DFT results

thortveitite-type Ge2In2O7 (C2/m), N_O (site 2 of 3), x_N = 4.76% by PBE → net spin moment of the cell 1 μB
B2 ClK, Se_Cl, 1/16 substitution by HSE06 (remark: doubtful: the cells may be in different spin or electronic states, so their differences needn't come from the stated change) → computed widest gap near the Fermi level 3.735 eV, computed gap between filled and empty levels 1.159 eV; vs lab value: undoped ClK (Fm-3m): band gap = 8.7 eV (single crystal, direct)
AgCuSn (I4/mmm), (001) surface, 6.6 Å film by PBEsol → surface energy 0.85 J/m2
monoclinic Mo2S3Se (P21/m), nanosheet, 1L by HSE06@PBE → computed smallest direct gap 2.279 eV
orthorhombic Mg2Se3Sn (Immm), Bi_Sn, 1/5 substitution by LDA (remark: doubtful) → net spin moment of the cell 0.069 μB, largest spin moment on one atom 0.023 μB
monoclinic GeSi4Sn (Cm) by WC (remark: doubtful: it includes the strain energy of another functional's geometry) → formation energy 0.06 eV/atom
rhombohedral Fe2O3(0001) surface (R-3c), film thickness 6.6 Å by PBEsol → density of states within about 0.2 eV of the Fermi level 0.781 states/eV per atom, spin polarisation near the Fermi level -92.16 %, largest spin moment on one atom 2.962 μB
L12 MnNi3(1 1 1) surface, film thickness 8.1 Å by PBE (remark: doubtful: it includes the strain energy of another functional's geometry) → surface energy 2.01 J/m2
Pb5S3SeTe (R3m), (11-20) surface, 8.6 Å film by PBE → ionization energy 4.64 eV
orthorhombic Ag6InSn (Pmm2), neutral In_Ag (site 1 of 4), simulation box of 32 atoms by PBE → mean outward shift of the defect site's first shell of neighbours 0.030 Å, largest shift of a host atom 0.041 Å
rhombohedral Cu3InO2(0001) surface (R-3m), film thickness 9.8 Å by PBE → ionization energy 4.52 eV
NiCuAl2 (Cm), (010) surface, 5.8 Å film by PET-OMat-S (machine-learned potential) → surface energy 1.70 J/m2
cubic AsGa4Sb3 (P-43m) by PBEsol → density 5.517 g/cm³, mean distance to the nearest neighbour 2.554 Å, lattice constant a 6.004 Å, mean distance from Sb to its 4 nearest neighbours 2.632 Å, mean distance from As to its 4 nearest neighbours 2.507 Å
hexagonal CdTe(10-10) surface, film thickness 4.0 Å by HSE06@PBE → ionization energy 5.82 eV; vs lab value: CdTe (F-43m): ionisation energy = 5.8 eV
In4AlSb2As3 (C2) by PET-OMat-S (machine-learned potential) → formation energy -0.20 eV/atom
PdTaNbS6 (Cm), sheet, 2 layers by r2SCAN+D3(BJ) → work function 5.68 eV
tetragonal PW (I41md), Se_P, 1/18 substitution by PBEsol → substitution energy 1.94 eV
Hf2N2S (P63/mmc) by PBEsol → computed widest gap near the Fermi level 0.804 eV, computed gap between filled and empty levels 0.804 eV
WMoN2 (Pmm2), Cr substituting for Mo, 1 in 8 by MACE-MPA-0 (machine-learned potential) → substitution energy -0.27 eV
tetragonal As4Ga3In2P (I-4m2) by PET-OMat-S (machine-learned potential) (remark: without LO-TO splitting) → highest zone-center phonon frequency 312 cm-1
Zn2SeTe (P3m1), neutral Te vacancy (site 2 of 2), 32-atom cell, from the pure elements by PBE → formation energy 2.78 eV
monoclinic GaIn3Se4 (Pm), nanosheet, 1L by LDA (remark: doubtful: it includes the strain energy of another functional's geometry) → formation energy -0.44 eV/atom
orthorhombic NiSi (Pnma) by RPBE (remark: doubtful: it includes the strain energy of another functional's geometry) → formation energy -0.43 eV/atom; vs lab value: formation enthalpy = -21.41 kcal/mol (298 K)
AlB2-type B2Ti(11-20) surface (P6/mmm), film thickness 10.6 Å by SevenNet-0 (machine-learned potential) → surface energy 3.30 J/m2
monoclinic NiPZr2(0 1 0) surface (P21/m), film thickness 7.3 Å by MACE-MPA-0 (machine-learned potential) → surface energy 1.88 J/m2
triclinic HfN2Zr (P-1), neutral V_N (next to 2 Hf and 4 Zr), simulation box of 32 atoms by rev-vdW-DF2 → density of states within about 0.4 eV of the Fermi level 0.332 states/eV per atom
tetragonal AgCo2 (I4/mmm) by PBEsol → longitudinal speed of sound in a polycrystal 5.112 km/s, transverse speed of sound in a polycrystal 2.636 km/s, elastic Debye temperature 377.9 K
trigonal N3TiZr2 (P-3m1), Mn_Ti, 1/4 substitution by PBEsol (remark: doubtful) → density of states within about 0.4 eV of the Fermi level 0.460 states/eV per atom, net spin moment of the cell 0.936 μB, largest spin moment on one atom 1.035 μB
CoFe, (001) film, about 8 Å thick ({110} on the underlying cubic axes) by AM05 → density of states within about 0.2 eV of the Fermi level 1.407 states/eV per atom, spin polarisation near the Fermi level -73.17 %, largest spin moment on one atom 2.629 μB
trigonal GaGe2SbSe4Te (P3m1) by LDA (remark: doubtful: it includes the strain energy of another functional's geometry) → energy of mixing from Ge2SbGaTe5 and Ge2SbGaSe5 in the P3m1 structure 14.18 meV/atom
trigonal Al2CS(11-20) surface (P3m1), film thickness 8.6 Å by HSE06@PBE → computed band gap 2.20 eV
Sc3AlInN5 (Cm) by PBE (remark: doubtful: it includes the strain energy of another functional's geometry) → formation energy -1.23 eV/atom